| Formula | Space group | Case | Theory | Remark | Result |
|---|---|---|---|---|---|
| ScYRb2Se4 | P2/m, No. 10 | +1.2% strain applied along the [001] axis | evGW@r2SCAN | - | calculated Eg (direct) 3.794 eV |
| AcCuTeO6 | P312 | +3.6% shear strain between [11-20] and [0001] | PBEsol | - | maximum spin magnetic moment on a single atom 0.930 Bohr magnetons; elastic strain energy 3.334 meV per atom; shear stress τ 2.184 GPa |
| BaGe2 | R-3m, No. 166 | - | PBEsol | - | D(E) averaged from about 0.2 eV below to about 0.2 eV above EF 0.235 states/eV per atom; ⟨vF⟩ 4.062 10⁵ m/s; c-axis Drude plasma frequency 2.237 eV; ρ × λ parallel to the c axis 51.28 10⁻¹⁶ Ω m² |
| W3Nb3Ge2Si | P-62m, No. 189 | - | SCAN | doubtful: it includes the strain energy of another functional's geometry | enthalpy of formation -0.4 eV/atom |
| AgAu5 | Cmmm, No. 65 | +0.5% strain applied along the [010] axis | EAM (force field) | without LO-TO splitting | ω_max(Γ) 143 cm⁻¹ |
| NiLa2P2 | I4/mmm, No. 139 | under biaxial strain of +3% in the (100) plane | r²SCAN | - | lattice parameter c 14.37 Å; calculated density 5.097 g/cm3; average distance from each atom to its closest neighbor 2.468 Å; minimum distance from La to its nearest neighbors 2.933 Å; distance from La to its farthest first-shell neighbor 3.007 Å; perpendicular strain ε⊥ along the (100) normal -1.582 % |
| AlV4MgC2 | P-6m2, No. 187 | - | MACE-MPA-0 (machine-learned potential) | - | C44 81.33 GPa; Voigt-Reuss-Hill Poisson ratio ν_VRH 0.273; longitudinal sound velocity vl (polycrystalline) 7.589 km/s; speed of sound (shear waves, polycrystal) 4.243 km/s; θD from elastic constants 603.0 K |
| KIF6 | R-3 | - | HSE06 | - | calculated electronic band gap 5.1 eV |
| TaHf3O | Pm-3m, No. 221 | +4.5% strain applied along the [110] axis | PET-OMat-S (machine-learned potential) | - | lowest zone-center optical phonon frequency (negative if imaginary) 88.67 cm⁻¹ |
| AlCuNi | Imm2, No. 44 | at the lattice parameters of PtCuAl | r²SCAN | - | calculated electronic band gap 0.0 eV |
| B7P2As3Sb2 | R3m | +1.2% biaxial strain in the (11-20) plane | PBEsol | - | elastic strain energy 4.225 meV per atom; avg. in-plane stress (+ = tension) 3.908 GPa |
| Sn2NiRuNb2 | I-42d, No. 122 | - | r²SCAN | - | calculated density 8.619 g/cm3; average distance from each atom to its closest neighbor 2.605 Å; length of lattice vector a 6.085 Å; lattice parameter c 12.13 Å; average Nb-site bond length (4 nearest neighbors) 2.632 Å |
| SnCdGe2O6 | R3, No. 146 | at the lattice parameters of MgSnGe2O6 | LDA | - | calculated electronic band gap 1.4 eV |
| Zn6NbZrY4 | C2/m, No. 12 | - | PBEsol | - | enthalpy of formation -0.2 eV/atom |
| H3F2 | P1 | at 4.5 GPa | HSE06+D3(BJ) | - | lowest zone-center optical phonon frequency (negative if imaginary) 55.57 cm⁻¹ |
| TaRuNiZn | F-43m | - | OFR2 | - | D(E) averaged from about 0.2 eV below to about 0.2 eV above EF 0.730 states/eV per atom; ⟨vF⟩ 3.427 10⁵ m/s |
| InNiPtSc | I-4m2, No. 119 | - | HSE06 | - | calculated electronic band gap 0.0 eV |
| Sn2BeMgP4 | I-4, No. 82 | - | LDA | - | direction-averaged hole mass mh (harmonic mean) 0.226 m_0 |
| Bi3Rb2CsTe2SSe3 | Cm, No. 8 | - | PBEsol | doubtful | total (electronic + ionic) dielectric constant 32 |
| PdKCsCl4 | Pmmm, No. 47 | +3% (001) biaxial strain, out-of-plane dimension fixed | r²SCAN | - | lowest zone-center optical phonon frequency (negative if imaginary) 54.16 cm⁻¹; orientationally averaged electronic relative permittivity εr,∞ 2.487; directionally averaged long-wavelength refractive index 1.577 |
| TaTi3Ge2 | I4mm | - | HSE06 | - | D(E) averaged from about 0.2 eV below to about 0.2 eV above EF 0.546 states/eV per atom |
| Br4ICl3 | Imm2, No. 44 | - | r2SCAN+D3(BJ) | - | volume per atom 31 Å^3/atom |
| Zn5Hg2S4Se3 | R3m, No. 160 | - | PET-OMAD-S (machine-learned potential) | - | enthalpy of formation -0.6 eV/atom |
| Ge2SiC | Pmm2 | +1.5% biaxial strain in the (001) plane | optPBE-vdW | - | D(E) averaged from about 0.2 eV below to about 0.2 eV above EF 0.230 states/eV per atom; ⟨vF⟩ 8.556 10⁵ m/s |